First-principles data

WMn8Ru3 (P3m1)
functional: r²SCAN
smallest manganese–manganese separation d_min: 2.28 Å
shortest Mn–Ru bond length: 2.74 Å
shortest W–Ru bond length: 2.75 Å

strontium cerium thorium phosphide Sr4CeTh3P8 (R-3m, #166)
functional: r2SCAN+rVV10
average electron effective mass: 20.00 m0